Computed values

## rhombohedral Cs$_{2}$Ag$_{3}$TlP$_{2}$ in No. 160
r2SCAN+rVV10 results
shear modulus: 3.9 GPa
Young modulus: 11.3 GPa

## tetragonal PbO
r2SCAN+rVV10 results
shear modulus: 14 GPa
Young modulus: 36 GPa

## tetragonal BaIr$_{2}$Zn$_{2}$B in No. 123
DFT (r2SCAN) results
shear modulus: 76 GPa
Young modulus: 184 GPa

## orthorhombic Ca$_{3}$Ru$_{2}$Ga$_{2}$Si$_{4}$ in No. 71
DFT (r2SCAN) results
shear modulus: 56 GPa
Young modulus: 139 GPa

## ZrCuGe in Pnma
DFT-PBE results
shear modulus: 71.5 GPa
Young modulus: 182 GPa

## trigonal Li$_{2}$Ti$_{3}$Br$_{8}$ in No. 156
DFT (r2SCAN) results
shear modulus: 15.5 GPa
Young modulus: 39 GPa

## tetragonal NaRuP in No. 129, ISPIN = 1
DFT (r2SCAN) results
shear modulus: 44 GPa
Young modulus: 111 GPa

## Y2In in P63/mmc
DFT-PBE results
shear modulus: 25.6 GPa
Young modulus: 66 GPa